First-principles data

Task: estimate the DFT-r2SCAN result for NiPt3Al4 (R3).
Answer: real permittivity ε′ at 633 nm 1.7 and absorptive part ε2 of the complex permittivity for 633 nm light 17